Computed values

Crystal & Space group & Case & Method & Remark & Formation enthalpy [eV] \\
\hline
Mn$_3$Fe$_8$Si$_5$ & Pm-3m, #221 & neutral point defect V$_\text{Si}$ (site 2 of 3), 32-atom supercell, referenced to the pure elements & DFT (PBEsol) & - & 4.11 \\
CaPtPdAl$_2$ & P4/nmm, #129 & neutral point defect Pt$_\text{Al}$ (4-fold site), 30-atom supercell, referenced to the pure elements & r2SCAN meta-GGA & - & 0.89 \\
NbW$_3$ & Fm-3m, #225 & neutral point defect Nb$_\text{W}$ (next to 4 Nb and 4 W), supercell of 32 atoms, under tungsten-rich conditions & HSE06 hybrid DFT & doubtful: it includes the strain energy of another functional's geometry & 0.20 \\
Ba2ScRuO6 & Fm-3m & neutral Ba interstitial, 30-atom cell, from the pure elements & r2SCAN meta-GGA & not the ground state & 7.88 \\
Cs$_3$KS$_2$ & P-4m2, #115 & neutral point defect Cs$_\text{K}$, 24-atom supercell, referenced to the pure elements & DFT (PBEsol) & - & -0.11 \\
Nb$_{10}$Ga$_3$Sn$_3$ & P1, #1 & neutral point defect V$_\text{Ga}$ (next to 2 Ga and 8 Nb), 32-atom supercell, referenced to the pure elements & r2SCAN meta-GGA & - & 3.30 \\
Ru8GeSi7 & P4/mmm & neutral Ru vacancy (next to 8 Si), 32-atom cell, from the pure elements & r2SCAN meta-GGA & - & 2.59 \\
SrMg$_4$Zn & Pmma, #51 & neutral point defect Zn$_\text{Mg}$ (next to 2 Zn), 24-atom supercell, referenced to the pure elements & r2SCAN meta-GGA & - & 0.06 \\
La$_2$RhSi$_3$ & P6/mmm, #191 & neutral point defect La$_\text{Rh}$, 24-atom supercell, referenced to the pure elements & r2SCAN meta-GGA & - & 3.61 \\
HfZr$_2$Ti$_2$N$_5$ & I4mm, #107 & neutral point defect Ti$_\text{Zr}$ (site 2 of 2), 50-atom supercell, referenced to the pure elements & HSE06 hybrid DFT & doubtful: it includes the strain energy of another functional's geometry & 0.16 \\
Hf$_2$TiGe$_2$ & P4/mbm, #127 & neutral point defect N$_\text{i}$, 30-atom supercell, referenced to the pure elements & optB88-vdW & - & -3.58 \\
Ta$_2$NbN$_3$ & P6$_3$/mmc, #194 & neutral point defect V$_\text{N}$ (next to 3 Nb and 3 Ta), 48-atom supercell, referenced to the pure elements & HSE06 hybrid DFT & doubtful: it includes the strain energy of another functional's geometry & 3.37 \\